Computed values

Q: What does r2SCAN+rVV10 give for wurtzite-type Al₀.₇₅Sc₀.₂₅N with yttrium substituted on 4.17% of the cation sites (stress-free, single Al₃₄Sc₁₂Y₂N₄₈ special quasirandom structure, collective polarization reversal through the hexagonal-BN-like intermediate) (remark: this method missed its lab check; real films switch at far lower fields)?
A: The Ec,int from the path's maximum slope, forward direction is 17.9 MV/cm and the intrinsic switching field from the maximum slope of the energy path, backward is 17.0 MV/cm.

Q: What does PBEsol give for Pca2₁ HfO₂ with 6.25% Al on cation sites, compensated by vacancies on 1.56% of O sites (ε = -2% (biaxial), (001) film, Hf₃₀Al₂O₆₃ SQS supercell, uniform P reversal along the tetragonal-mediated path) (remark: the same calculation in r2SCAN+rVV10 missed its lab check; real films switch at far lower fields)?
A: The Ec,int from the path's maximum slope, forward direction is 10.9 MV/cm and the intrinsic switching field from the maximum slope of the energy path, backward is 8.9 MV/cm.

Task: estimate the r2SCAN+rVV10 result for wurtzite-type GaN with lutetium substituted on 16.7% of the cation sites (biaxially strained (+3%) (0001) film, single Ga₄₀Lu₈N₄₈ SQS, coherent polarization reversal through the layered hexagonal phase) (remark: this method missed its lab check; real films switch at far lower fields).
Answer: Ec,int from the path's maximum slope, forward direction 26.7 MV/cm and intrinsic switching field from the maximum slope of the energy path, backward 26.9 MV/cm

Task: estimate the LDA result for wurtzite AlN with Sc on 16.7% of the cation sites ((0001) film at -3% biaxial strain, one quasi-random Al40Sc8N48 cell, uniform polarization reversal through the layered hexagonal structure) (remark: the same calculation in r2SCAN+rVV10 missed its lab check; real films switch at far lower fields).
Answer: Ec,int from the path's maximum slope, forward direction 43.1 MV/cm and intrinsic switching field from the maximum slope of the energy path, backward 43.3 MV/cm

Q: What does PBEsol give for Pca2₁ HfO₂ with 6.25% Y on cation sites and 3.12% F on anion sites (zero stress, single Hf₃₀Y₂O₆₂F₂ SQS, homogeneous polarization switching via Pbcm, O ions crossing the cation planes) (remark: the same calculation in r2SCAN+rVV10 missed its lab check; real films switch at far lower fields)?
A: The Ec,int from the path's maximum slope, forward direction is 17.6 MV/cm and the intrinsic switching field from the maximum slope of the energy path, backward is 17.6 MV/cm.

Task: estimate the r2SCAN result for Pca2₁ HfO₂ with 6.25% Dy on cation sites, compensated by vacancies on 1.56% of O sites (zero stress, one Hf₃₀Dy₂O₆₃ SQS supercell, coherent switching path through the t-phase) (remark: the same calculation in r2SCAN+rVV10 missed its lab check; the tetragonal structure is distorted; real films switch at far lower fields).
Answer: Ec,int from the path's maximum slope, forward direction 15.9 MV/cm and intrinsic switching field from the maximum slope of the energy path, backward 12.0 MV/cm

Task: estimate the r2SCAN result for Pca2₁ ZrO₂ with 3.12% Mg on cation sites, compensated by vacancies on 1.56% of O sites (uniform cation-plane-crossing switching path through Pbcm (oxygen crosses), (001) film, ε_biax = 0%, one quasirandom Zr₃₁MgO₆₃ cell) (remark: the same calculation in r2SCAN+rVV10 missed its lab check; real films switch at far lower fields).
Answer: Ec,int from the path's maximum slope, forward direction 14.6 MV/cm and intrinsic switching field from the maximum slope of the energy path, backward 14.5 MV/cm

Task: estimate the PBEsol result for polar orthorhombic (Pca21) Hf₀.₅Zr₀.₅O₂ with Lu on 12.5% of the cation sites and Nb on 12.5% of the cation sites (zero stress, one Hf₁₂Zr₁₂Lu₄Nb₄O₆₄ SQS supercell, coherent switching path through the t-phase) (remark: the same calculation in r2SCAN+rVV10 missed its lab check; real films switch at far lower fields).
Answer: Ec,int from the path's maximum slope, forward direction 11.4 MV/cm and intrinsic switching field from the maximum slope of the energy path, backward 12.0 MV/cm